Compound, Symmetry, Case, Method, Remark, Result
FePt₃, "Pm-3m, No. 221", fixed Co₃Fe cell, PBE, without LO-TO splitting, highest Γ-point phonon frequency 360 cm⁻¹
PbSi3, C2/m, -, PBEsol, doubtful, electronic density of states near the Fermi level (within about 0.2 eV) 0.076 states/eV per atom
Ba3Au2, R-3, at 1 GPa, r²SCAN, -, calculated energy band gap 0.00 eV
V₄NbSi₃, "I4/mcm, No. 140", "(001) biaxial strain, ε∥ = +3.6%, ε⊥ = 0", r²SCAN, -, electronic density of states near the Fermi level (within about 0.4 eV) 0.746 states/eV per atom; mean in-plane stress σ∥ (positive = tensile) 15.58 GPa